DFT results

| formula | case | functional | remark | result |
|---|---|---|---|---|
| originally bare monoclinic HfO₂(1̄11) on which O has been replaced by 2 Cl at 5.3 per nm² | recoil ejection of HfCl2 from the surface, kick along the outward normal to the group HfCl2 as a whole with ligands that it shared with its neighbours, which has 4 Hf-O and 2 Cl-Hf bonds to the surface and whose Hf lies 5.73 Å below the highest atom, 1.31 nm² cell at 0 K | r²SCAN | not checked against measurements | frozen-atom removal energy (to take neutral HfCl2 far away with every atom frozen) 18.16 eV |
| low-cristobalite SiO₂(101) with F at 4.9 per nm² and 0.6 per nm² of added HF | recoil ejection of H from the surface, kick along the outward normal to the H atom, which has 1 H-O bond to the surface and is outermost, 1.63 nm² cell at 0 K | PBEsol on r2SCAN geometries | not checked against measurements | frozen-atom removal energy (to take neutral H far away with every atom frozen) 5.87 eV |
| Cl-modified Si(100) (8.5 Cl atoms/nm² added to the clean p(2×2) buckled-dimer surface) | recoil ejection of Cl from the surface, kick along the outward normal to the Cl atom, which has 1 Cl-Si bond to the surface and is outermost, 1.18 nm² cell at 0 K | RPBE on r2SCAN geometries | the same calculation in r2SCAN missed its lab check on differences between elements' cohesive energies | frozen-atom removal energy (to take neutral Cl far away with every atom frozen) 4.03 eV |
| initially clean α-Al₂O₃(0001) after substitution of O by 2 F (10.2 nm⁻²) | recoil ejection of AlF from the surface, kick along the outward normal to the group AlF as a whole with ligands that it shared with its neighbours, which has 1 Al-O, 3 Al-F and 1 F-Al bonds to the surface and whose Al lies 2.74 Å below the highest atom, 1.37 nm² cell at 0 K | r2SCAN+rVV10 on r2SCAN geometries | not checked against measurements | frozen-atom removal energy (to take neutral AlF far away with every atom frozen) 14.46 eV |
| Ge(100)-2×1 fully covered by H-Ge-Ge-H dimers | recoil ejection of GeH from the surface, kick along the outward normal to the group GeH as a whole, which has 3 Ge-Ge bonds to the surface and whose Ge lies 1.45 Å below the highest atom, 1.28 nm² cell at 0 K | RPBE on r2SCAN geometries | the same calculation in r2SCAN missed its lab check on differences between elements' cohesive energies | frozen-atom removal energy (to take neutral GeH far away with every atom frozen) 4.89 eV |
| (100)-oriented Si₀.₅Ge₀.₅ (2×1 reconstruction, starting termination of one H per dimer atom, subsequent HF uptake of 2.4 nm⁻²) | recoil ejection of H from the surface, kick along the outward normal to the H atom, which has 1 H-Ge bond to the surface and lies 1.66 Å below the highest atom, 1.22 nm² cell at 0 K | RPBE on r2SCAN geometries | not checked against measurements | frozen-atom removal energy (to take neutral H far away with every atom frozen) 2.97 eV |
| fluorinated anatase TiO2(001), with 4.7 terminal F per nm² | recoil ejection of O from the surface, kick along the outward normal to the O atom, which has 2 O-Ti bonds to the surface and lies 0.91 Å below the highest atom, 1.28 nm² cell at 0 K | RPBE on r2SCAN geometries | not checked against measurements | frozen-atom removal energy (to take neutral O far away with every atom frozen) 8.34 eV |
| F-modified Al(110) (8.9 F nm⁻² added to the bare surface) | recoil ejection of AlF from the surface, kick along the outward normal to the group AlF as a whole with ligands that it shared with its neighbours, which has 7 Al-Al and 1 F-Al bonds to the surface and whose Al lies 4.31 Å below the highest atom, 0.90 nm² cell at 0 K | PBEsol on r2SCAN geometries | the same calculation in r2SCAN missed its lab check on differences between elements' cohesive energies | frozen-atom removal energy (to take neutral AlF far away with every atom frozen) 4.34 eV |